DFT results

crystal  case  functional  remark  shift of the vacuum level from the unmodified surface (against the potential deep in the slab) [eV]
anatase TiO2(101) with 1.7 HF per nm² adsorbed on the clean surface  lateral cell area of 1.16 nm²  HSE06//r2SCAN+rVV10  -  0.13
a rearranged form of amorphous Si3N4 with NH2 and NH, after replacing 1.7 NH2 per nm² by Cl  1.16 nm² cell  rev-vdW-DF2//r2SCAN+rVV10  one patch of a glass that a learned potential made  0.53